A zinc–yttrium defect pair (Zn_Al–Y_Al) in aluminum nitride (charge 0, spin 1/2, about Cs symmetry, nucleus: Al with 4 N at 1.85 to 1.91 Å, 3.38 Å from the atom with the most spin, mean of 2 alike) was studied in hybrid DFT (HSE06) (remark: the sign means little, as η is near 1), where its quadrupole coupling constant C_Q(²⁷Al) equals 3.34 MHz and its EFG asymmetry parameter η equals 0.96.
Within hybrid DFT (HSE06), an yttrium–lanthanum defect pair (Y_Al–La_Al) in corundum (alumina) (charge -1, spin 1/2, about C1 symmetry, nucleus: Al with 6 O at 1.80 to 1.99 Å, 4.72 Å from the atom with the most spin) is found to have a quadrupole coupling constant C_Q(²⁷Al) of -5.89 MHz, an EFG asymmetry parameter η of 0.38, a Voronoi spin population of the atom of 0.009 electrons, a net s-electron spin within the atom's projector augmented-wave sphere of 0.005 electrons, a p-orbital spin population in the atom's PAW sphere of 0.003 electrons and an integrated d spin density inside the atomic PAW sphere of 0.001 electrons.